When IrNbPtTa<sub>5</sub> in #25 (on the lattice of NbMo5IrPt) is calculated with PBE, the density of states within about 0.2 eV of the Fermi level is 0.668 states/eV per atom.